With HSEsol, we obtain for a (010)-oriented Cu2CdGeSSe3 surface (Cm, monoclinic) (16.0 Å thick film) a computed band-gap energy of 1.46 eV.

With HSE06, we obtain for HgSnBi2 (R-3m, rhombohedral) a computed band-gap energy of 0.00 eV.

Calculations on a sheet of Al2Se5 (C2/m) (2 layers) with HSE06+D3 yield a computed smallest direct gap of 2.476 eV.

Calculations on a (100)-oriented RbNa2Bi surface (Pmmn, orthorhombic) (10.9 Å thick film) with HISS yield a computed smallest direct gap of 0.823 eV.